DFT results

With PBEsol, we obtain for monoclinic Cu2GeS3TeZn [#8] (remark: doubtful: the gap is so narrow that the bands may be crossed or inverted) a calculated band-gap energy of 0.1 eV.

Calculations on Ba2AgAs [R-3m] with PBEsol yield an average volume per atom of 38 A^3/atom.

Calculations on tetragonal intermetallic CuRh2Pt [#119] with PBEsol yield an enthalpy of formation of 0.0 eV/atom.

Calculations on monoclinic Ge2InO7Y [#5] with AM05 yield a relative permittivity εr (electronic contribution, averaged over directions) of 3.658 and a static refractive index n(0) averaged over directions of 1.913.

With vdW-DF-C09, we obtain for hexagonal intermetallic IrCu3 [#187] (remark: doubtful) a mean Fermi speed of 5.156 10⁵ m/s.

With PBEsol+U, we obtain for CeIr [P63/mmc] an average volume per atom of 22 A^3/atom.

Calculations on tetragonal GeNb4S4Si3 [#121] (at the lattice parameters of Nb4Si3GeSe4) with rVV10 (remark: without LO-TO splitting) yield a highest Γ-point phonon frequency of 451 cm^-1.

Calculations on ZnAl2SiN4 [I-42m] (on the lattice of ZnAl2GeN4) with PET-MAD-S 1.6 (machine-learned potential) (remark: without LO-TO splitting) yield a highest Γ-point phonon frequency of 766 cm^-1.

With r2SCAN, we obtain for CrGe2 [I4/mmm] (on the lattice of CrSi2) (remark: without LO-TO splitting) a highest Γ-point phonon frequency of 363 cm^-1.

Calculations on antifluorite lithia (shear strain of +2.25% between the [001] and [110] directions) with rigid-ion Morse (force field) yield a strain-induced change in total energy of 0.876 meV atom⁻¹ and a stress in shear of 1.514 GPa.

With MACE-MPA-0 (machine-learned potential), we obtain for rhombohedral cadmium gallium oxide (Cd2Ga2O5) [#160] a GH of 22.91 GPa, an E_Hill of 64.85 GPa, an elastic stiffness constant C11 of 149.2 GPa, an elastic stiffness constant C12 of 123.0 GPa, an elastic stiffness constant C13 of 92.63 GPa and an elastic stiffness constant C33 of 246.1 GPa.

Calculations on AuPdIn [C2/m] with r2SCAN yield a ⟨dNN⟩ (Au site, 12-fold coordination) of 2.929 Å.